Computed values

Formula; Space group; Method; Volume [Å³ per atom]
SnGeO4; Cmmm; rigid-ion Morse (force field); 10.6
B4N3P; Cm; GFN1-xTB (tight binding); 7.4